Simulation summary

With DFT-HSE06, we obtain for InCuSTe [R3m, rhombohedral] a stiffness matrix element C33 of 96.50 GPa, a stiffness matrix element C44 of 19.20 GPa, a Voigt-Reuss-Hill Poisson ratio ν$_{VRH}$ of 0.356, an isotropic aggregate V$_P$ of 3.842 km/s, a polycrystalline transverse sound velocity of 1.819 km/s and an elastic Debye temperature θ$_D$ of 205.5 K. With DFT-r2SCAN, we obtain for BaSiO3 [R-3m] a stiffness matrix element C33 of 424.6 GPa, a stiffness matrix element C44 of 76.46 GPa, a Voigt-Reuss-Hill Poisson ratio ν$_{VRH}$ of 0.237, an isotropic aggregate V$_P$ of 6.796 km/s, a polycrystalline transverse sound velocity of 3.991 km/s and an elastic Debye temperature θ$_D$ of 577.9 K. With DFT-PBEsol, we obtain for Cr$_2$Ti$_2$C$_3$N [R$\bar{3}$m, rhombohedral] a stiffness matrix element C33 of 561.1 GPa, a stiffness matrix element C44 of 189.1 GPa, a Voigt-Reuss-Hill Poisson ratio ν$_{VRH}$ of 0.250, an isotropic aggregate V$_P$ of 9.848 km/s, a polycrystalline transverse sound velocity of 5.684 km/s and an elastic Debye temperature θ$_D$ of 908.9 K. Calculations on PbTaBa$_2$O$_6$ [P4/mmm, tetragonal] with DFT-r2SCAN yield a stiffness matrix element C33 of 207.1 GPa, a stiffness matrix element C44 of 52.73 GPa, a Voigt-Reuss-Hill Poisson ratio ν$_{VRH}$ of 0.263, an isotropic aggregate V$_P$ of 5.177 km/s, a polycrystalline transverse sound velocity of 2.938 km/s and an elastic Debye temperature θ$_D$ of 390.4 K. With DFT-PBEsol, we obtain for Ag2In2SnSb [R3m] a stiffness matrix element C33 of 75.49 GPa, a stiffness matrix element C44 of 12.71 GPa, a Voigt-Reuss-Hill Poisson ratio ν$_{VRH}$ of 0.419, an isotropic aggregate V$_P$ of 3.183 km/s, a polycrystalline transverse sound velocity of 1.187 km/s and an elastic Debye temperature θ$_D$ of 138.3 K. Calculations on SnZn$_3$Co$_4$ [I4/mmm, tetragonal] with DFT (LDA) yield a stiffness matrix element C33 of 271.4 GPa, a stiffness matrix element C44 of 130.4 GPa, a Voigt-Reuss-Hill Poisson ratio ν$_{VRH}$ of 0.310, an isotropic aggregate V$_P$ of 5.702 km/s, a polycrystalline transverse sound velocity of 2.994 km/s and an elastic Debye temperature θ$_D$ of 439.5 K. Calculations on delafossite CuYO$_2$ [R$\bar{3}$m, rhombohedral] with DFT-PBEsol yield a stiffness matrix element C33 of 287.5 GPa, a stiffness matrix element C44 of 14.06 GPa and a Voigt-Reuss-Hill Poisson ratio ν$_{VRH}$ of 0.373. Calculations on O1-NiO2 [P-3m1] with DFT (LDA) yield a stiffness matrix element C33 of 70.33 GPa, a stiffness matrix element C44 of 20.44 GPa and a Voigt-Reuss-Hill Poisson ratio ν$_{VRH}$ of 0.265. With DFT-PBEsol, we obtain for Ti$_2$S [P6$_3$/mmc, hexagonal] a stiffness matrix element C33 of 290.2 GPa, a stiffness matrix element C44 of 97.72 GPa, a Voigt-Reuss-Hill Poisson ratio ν$_{VRH}$ of 0.269, an isotropic aggregate V$_P$ of 7.183 km/s, a polycrystalline transverse sound velocity of 4.039 km/s and an elastic Debye temperature θ$_D$ of 536.3 K. Calculations on In$_3$Fe [P4$_2$/mnm, tetragonal] with DFT-PBEsol yield a stiffness matrix element C33 of 117.5 GPa, a stiffness matrix element C44 of 63.39 GPa, a Voigt-Reuss-Hill Poisson ratio ν$_{VRH}$ of 0.260, an isotropic aggregate V$_P$ of 4.372 km/s, a polycrystalline transverse sound velocity of 2.491 km/s and an elastic Debye temperature θ$_D$ of 301.7 K. Calculations on ScAsTe [P4/nmm, tetragonal] with DFT-PBEsol yield a stiffness matrix element C33 of 121.3 GPa, a stiffness matrix element C44 of 33.69 GPa, a Voigt-Reuss-Hill Poisson ratio ν$_{VRH}$ of 0.274, an isotropic aggregate V$_P$ of 4.616 km/s, a polycrystalline transverse sound velocity of 2.575 km/s and an elastic Debye temperature θ$_D$ of 307.7 K. With DFT-HSE06, we obtain for Cu5PdNi2 [I4/mmm] a stiffness matrix element C33 of 186.1 GPa, a stiffness matrix element C44 of 92.61 GPa, a Voigt-Reuss-Hill Poisson ratio ν$_{VRH}$ of 0.340, an isotropic aggregate V$_P$ of 4.897 km/s, a polycrystalline transverse sound velocity of 2.409 km/s and an elastic Debye temperature θ$_D$ of 352.2 K.